Computed values

With r2SCAN, we obtain for the 189Os Mössbauer spectrum of Lu4Os7Ge6 [Im-3m] a ⟨δ⟩ relative to a ¹⁸⁹Ir Mössbauer source of 0.07 mm/s. Calculations on the 189Os Mössbauer spectrum of MgOs3B4 [Cmcm] with r2SCAN yield a ⟨δ⟩ relative to a ¹⁸⁹Ir Mössbauer source of 0.09 mm/s.